{"compound": "SnGeSi8", "space_group": "Imm2", "method": "hybrid DFT (HSE06)", "maximum distance from Ge to its first-shell neighbors [Å]": 2.407}